{"formula": "Ge₅Si₇", "sg": "Cm, no. 8", "case": "neutral Si vacancy (site 5 of 7), Si-rich limit, 36-atom supercell", "xc": "DFT (PBEsol)", "E_f [eV]": 2.95}
{"formula": "LiSbSeS", "sg": "Cc", "xc": "PET-OMat-S (machine-learned potential)", "atomic volume [Å^3/atom]": 23.5}
{"formula": "Fe2PtPd", "sg": "Pmmm", "xc": "PET-OMat-S (machine-learned potential)", "formation energy [eV atom⁻¹]": -0.16}
{"formula": "ZrSi₂N₄", "sg": "P2₁/m, no. 11", "xc": "DFT-LDA", "remark": "doubtful: it includes the strain energy of another functional's geometry", "formation energy [eV atom⁻¹]": -1.61}
{"formula": "Li₂MgPb", "sg": "P6₃/mmc, no. 194", "case": "(0001)-oriented surface, film 13.0 angstroms in thickness", "xc": "DFT (PBEsol)", "surface energy σ [J m⁻²]": 0.34}
{"formula": "wurtzite GaSb", "sg": "P6₃mc, no. 186", "case": "(112̄0)-oriented surface, film 10.8 angstroms in thickness", "xc": "HSE06 hybrid DFT", "ionization potential [eV]": 5.03, "experiment": "GaSb (F-43m): ionisation energy = 4.76 eV"}
{"formula": "MgZn₃O₄", "sg": "Amm2, no. 38", "xc": "DFT (PBE)", "remark": "doubtful", "εs": 8.6}
{"formula": "SnSi3O8", "sg": "Cmmm", "case": "N substituting for O (next to 2 Si and 1 Sn), 6.25% N", "xc": "DFT-LDA", "net magnetic moment of the simulation cell (spin only) [μ_B]": 1}